Crystal  Symmetry  System  expt.  Method  Remark  Result
Au2 Co1 Zr6  P-62m, hexagonal  -  -  DFT-r2SCAN  -  compression modulus 123 GPa
PbFe7(SO4)8(OH)7·H2O  P1  elements: metals  -  r2SCAN+U+rVV10  -  E_form of the lowest-energy stoichiometric antisite pair 0.05 eV
Ni4GeAs3  P63/mmc  -  -  r2SCAN+rVV10  -  volumetric mass density 8.00 g/cm^3; decomposition energy ΔEd (compound minus competing phases) 7 meV atom⁻¹; cohesive energy 4.41 eV atom⁻¹; density of states at the Fermi level 0.44 per eV per atom
B2 Fe3 O6(011) surface  Pnnm, orthorhombic  slab: large  -  the study of adsorption in HSE06 (starting from r2SCAN's structures)  -  HSE06 adsorption energy of CO -0.35 eV
NaCa3C16Cl3  P3m1  -  -  r2SCAN+rVV10  -  volumetric mass density 2.17 g/cm^3; decomposition energy ΔEd (compound minus competing phases) 125 meV atom⁻¹; cohesive energy 6.38 eV atom⁻¹; density of states at the Fermi level 0.32 per eV per atom
Al1 Ni16 O32 Si7  P-43m, cubic  -  -  r2SCAN+U  the magnetic order is undecided  site magnetic moment (max.) 1.71 Bohr magnetons; μ0M 0.33 T; Fermi-level spin polarization magnitude 100 %; magnetic energy difference ΔE = E_other − EFM (lowest-energy other order) -1 meV per magnetic atom
frankdicksonite (barium fluoride)  -  (111)-oriented surface  -  DFT-r2SCAN  -  VBM depth below vacuum 7.63 eV
Cl10 Lu6 Pt1  P-1, triclinic  -  -  r2SCAN+rVV10  -  magnetic moment per atom 0.00 μB per atom
sodium cuprate(III)  C2/m, monoclinic  -  -  DFT-r2SCAN  -  shear elastic modulus 37 GPa; modulus of elasticity 96 GPa
Cr1 O15 Re2 Ta2  C2, monoclinic  -  -  r2SCAN+rVV10  -  calculated band gap 1.59 eV
Pd5Pb3  C2/c  (40-1) surface  -  DFT-r2SCAN  -  surface energy γ 0.89 J m-2
GdSnTaO6  P21/c  -  -  DFT-r2SCAN  -  heat of formation -2.92 eV atom⁻¹
Mn9Ag2Al5  P4/mmm  -  -  DFT-r2SCAN  -  volume per atom 14.7 Å3/atom
Cs8 I6 Pd1(221) surface  Pm-3m, cubic  -  -  r2SCAN+rVV10  -  surface energy γ 0.21 J m-2
Zr3Co4Si4  Immm  -  -  DFT (LDA)  -  average vacancy-set energy 2.25 eV
strontium selenite  P21/m, monoclinic  -  SrSeO3 (phase not stated): formation enthalpy = -1051.8 kJ/mol (298.15 K, reaction calorimetry)  r2SCAN+rVV10  -  heat of formation -2.11 eV atom⁻¹